First-principles data

Compound, Space group, Case, Theory, Density of states within about 0.2 eV of the Fermi energy [states/eV per atom], Mean magnitude of the group velocity on the Fermi surface [10⁵ m/s]
ZrTa₂ intermetallic, "I4/mmm, no. 139", -1.5% uniaxial strain along [001], rSCAN, 1.213, 3.861